Calculated properties

At the PBEsol on HSE06 geometries level, the N_O–V_O center in alpha-Al2O3 (charge +2, spin 1/2, about C1 symmetry, nucleus: Al with 4 O at 1.75 to 1.96 Å and 1 N at 1.86 Å, 1.86 Å from the atom with the most spin) (remark: the sign means little, as η is near 1) shows an aluminum-27 nuclear quadrupole coupling eQV_zz/h of 7.58 MHz.
At the r2SCAN level, N_i migration in Zr [P63/mmc] (remark: this method missed its lab check on diffusivities) shows a migration energy for three-dimensional diffusion excluding zero-point energy of 2.45 eV and a migration energy for three-dimensional diffusion including zero-point energy of 2.44 eV.
At the HISS + transition-state theory with a kT/h prefactor level, a Si dangling bond (backed by two Si and one Ge, a model of the Pb1 centre) near the interface of SiO2 on Si0.5Ge0.5(001) strained to Si (1.0 Å into the Si0.5Ge0.5 from interface 1, total charge +1, reaction: Si-H + H on an anion → bare Si + H2) (remark: one path at one site in one model; the reactants have a lower arrangement; the same calculation in HSE06 missed its lab check) shows a log10 of the forward rate constant (s⁻¹) from the ZPE-corrected barrier at 125 °C of 9.6 and a log10 of the forward rate constant (s⁻¹) from the ZPE-corrected barrier at 400 °C of 11.2.
At the LDA level, wurtzite AlN with In on 16.7% of the cation sites ((0001) film at 0% biaxial strain, one quasi-random Al40In8N48 cell, single domain) (remark: not checked against measurements) shows an e33 of 1.45 C m⁻², an e31 of -0.64 C m⁻², an e15 of -0.40 C m⁻² and a piezoelectric modulus e31,f of a laterally clamped film of -1.09 C m⁻².
At the HSE06-D3(BJ) on r2SCAN+rVV10 geometries level, one Cl2 molecule on freestanding O-doped porous graphene (pore of one missing six-atom ring, 6 substitutional O atoms at the rim) (remark: r2SCAN+rVV10 missed its lab check on the few such cases measured; partly strain, at r2SCAN+rVV10's lattice constant) shows a relative energy of the membrane-crossing TS (free gas + sheet = 0) of 0.43 eV, a penetration barrier relative to the physisorption minimum of 0.68 eV and an energy barrier from the in-pore well to the highest point of the permeation path of 0.214 eV.
According to PBE0-D3(BJ)//ωB97X-D3(BJ), the formation of MoCl3 and CO2 from MoOCl3 and CO by gas-phase O-atom transfer (remark: the same calculation in ωB97M-V missed its lab check on transition metals' reaction enthalpies) has an enthalpy change of the reaction at 298 K of 8.1 kJ/mol.
According to HSE06-D3(BJ)//r2SCAN+rVV10, the reaction SiH4(g) + Cl* → SiH3* + HCl(g) (exchange with a surface group; the two bonds swap partners) at a surface Ge atom next to Si on Cl-covered Si(001)-2×1 (2.36 nm² cell) (remark: not checked against measurements; a higher saddle may lie on the way; includes a rearrangement after desorption; other bonds change too; the saddle covers only a later part of the step) has an energetic span δE, max(Ej − Ei) with state j after state i, desorption included of 1.57 eV.
At the r2SCAN + T-matrix and Boltzmann transport level, a Fe_i center in β-CSi (defect conc. 1E20/cm³, zero charge, 2 unpaired e⁻) (remark: this method missed its lab check; leaves out scattering by the defect's spin or reorientation) shows a mean phonon-defect scattering rate τ⁻¹ at 2 THz from the force-constant perturbation VK alone of 0.24 ns⁻¹, a mean phonon-defect scattering rate τ⁻¹ at 3 THz from the force-constant perturbation VK alone of 1.5 ns⁻¹, a mean phonon-defect scattering rate τ⁻¹ at 4 THz from the force-constant perturbation VK alone of 6.9 ns⁻¹, a mean phonon-defect scattering rate τ⁻¹ at 6 THz from the force-constant perturbation VK alone of 99 ns⁻¹, a mean phonon-defect scattering rate τ⁻¹ at 8 THz from the force-constant perturbation VK alone of 130 ns⁻¹ and a mean phonon-defect scattering rate τ⁻¹ at 12 THz from the force-constant perturbation VK alone of 120 ns⁻¹.
According to r2SCAN+rVV10, a (110) superlattice of rutile TiO2 and GeO2 (1 and 3 cation planes in turn, stress-free, space group Pmmm, the ideal rutile cell's axes a ≤ b) (remark: this method missed its lab check; functionals disagree on whether it's polar; undoped rutile TiO2 comes out much too soft) has a soft-mode frequency along the a axis of 280 cm-1, a frequency of the soft mode polarized along b of 280 cm-1, a soft-mode wavenumber along c of 42 cm-1, a soft-mode share of the a-axis lattice permittivity of 0.18, a soft-mode fraction of the ionic dielectric constant along b of 0.18 and a soft-mode fraction of the ionic dielectric constant along c of 0.89.
According to CCSD(T)//PBE0-D3(BJ), the gas-phase reaction ZnH2 + NH3 → ZnH(NH2) + H2 (remark: not checked against measurements) has a reaction enthalpy ΔHr at T = 298 K of -18.2 kJ/mol.
According to r2SCAN+rVV10, a loss peak (mostly the scissor of NH2 bonded to Si) in the infrared difference spectrum (after less before, reacting groups only, field normal to the surface, 20 cm-1 line width) of the step N-H* + Hf(NMe2)4 → N-Hf(NMe2)3* + HNMe2 on β-Si3N4(0001) with surface densities of 6.0 nm⁻² for NH2 and 6.0 nm⁻² for NH (cell area 1.5 nm²) (remark: not checked against measurements; the product may have lower forms) has an IR intensity loss per cell (equivalent single line of the same peak height) of 120 km/mol.
At the LAK on r2SCAN geometries level, a Zn atom (neighbours O at 1.89, 1.98, 2.03 and 2.06 Å; H at 1.98 Å; nearest metal Zn at 2.95 Å; 1.98 Å from the defect) at interstitial H (charge 0; as H on metal; nearest metals Zn at 1.8 Å, Zn at 2.0 Å, In at 2.3 Å, In at 3.0 Å and Zn at 3.1 Å) in amorphous In-Zn oxide (In:Zn = 1:3) (remark: a learned potential made the glass; the structure isn't a minimum in HSE06; this form is never the stable one in HSE06) shows a site-projected s spin magnetisation (PAW sphere) of -0.007 electrons, an atomic p spin population (PAW sphere) of -0.001 electrons and a local d spin magnetization in the PAW sphere of 0.031 electrons.
According to r2SCAN, Ag on Ga's site in β-Ga2O3 [C2/m] (on the Ga site with 6 O neighbours at a mean 2.00 Å, net spin 2 μB at charge 0 and 1 μB at charge -1) (remark: the host also self-traps holes; such barriers missed their lab check, and real ones can be far lower) has a Marcus barrier for valence-band hole capture by the -1 charge state of 0.20 eV.
According to HSE06+rVV10 on r2SCAN+rVV10 geometries, one Rh atom on free-standing monolayer 1H-MoS2 with two neighbouring S vacancies in the upper face (where it lands from above, in a periodic sheet of 79 atoms) has an energy of the highest occupied state referenced to the atom-side vacuum level of -6.01 eV and an ε_LUMO relative to E_vac on the atom's side of -4.59 eV.
At the PBEsol ΔSCF on r2SCAN geometries level, the F_O–Ge_Si center in low quartz (O2Si) (charge -1, atom: Ge with 3 O at 1.79 to 1.81 Å and 1 Si at 2.50 Å, part of the defect) (remark: such values missed their lab check) shows a Ge 2p core-level binding energy shift relative to substitutional Ge on the Si site in charge state 0 of -2.21 eV.
According to HSE06 on r2SCAN+rVV10 geometries, the polar Pca2₁ phase of Hf0.5Zr0.5O2 with 6.25 cat.% Ge ((111) film, +2% epitaxial strain, one Hf15Zr15Ge2O64 SQS supercell) (remark: not checked against measurements) has a theoretical E_gap (counting any defect levels) of 5.6 eV.